Calculated properties

Al2PAs [R3m], +2.25% biaxial strain in the (0001) plane by r2SCAN → theoretical Eg^dir 2.329 eV
Fr2LuInI6 [Fm-3m] by HSE06 → theoretical Eg^dir 3.301 eV
Sr2AuAs [Fm-3m] by LDA → theoretical Eg^dir 0.634 eV
CsTl2I3 [P-3m1] by PBEsol0 → theoretical Eg^dir 3.844 eV, GH 5.99 GPa, VRH Young's modulus 15.83 GPa, elastic stiffness coefficient c11 22.45 GPa, elastic stiffness coefficient c12 8.30 GPa, elastic stiffness coefficient c13 13.22 GPa
Cs2Ta2TeSSe4 [P1], on the lattice of Cs2V2TeSSe4 by HSE06 (remark: doubtful) → theoretical Eg^dir 0.756 eV
MgZrIrIn [F-43m], +3% biaxial strain in the (001) plane by PBEsol → theoretical Eg^dir 1.297 eV
Cd2ZnSeTe2 [I-4m2] by HSE06 → theoretical Eg^dir 1.478 eV, hole effective mass (harmonic mean over directions) 0.244 m_0
ZnTe [P63mc] by LDA → theoretical Eg^dir 1.350 eV; vs experiment: ZnTe (cubic, F-43m): band gap 2.28 eV (300 K, direct)
ScInN2 [Cm] by r2SCAN → theoretical Eg^dir 1.879 eV
YSc2InN4 [P4mm], +0.75% biaxial strain in the (001) plane by HSE06 → theoretical Eg^dir 1.464 eV
Li2PbGeTe4 [I-42m] by vdW-DF3-opt2 → theoretical Eg^dir 0.289 eV
CdZn2S3 [I-4m2], -1.5% biaxial strain in the (001) plane by vdW-DF-cx → theoretical Eg^dir 1.694 eV